DFT results

DFT (PBE) run on BiLi₂NbO₆ (#146), R3 order with 50% unlike pairs (remark: doubtful: it includes the strain energy of another functional's geometry) finished: energy measured from that of the R3 ordering with an unlike-pair fraction of 46% = 76.92 meV per atom
r2SCAN meta-GGA run on Li₂NbO₆Sb (#146), R3 order with 77% unlike pairs (remark: doubtful: it includes the strain energy of another functional's geometry) finished: energy measured from that of the R3 ordering with an unlike-pair fraction of 46% = -25.30 meV per atom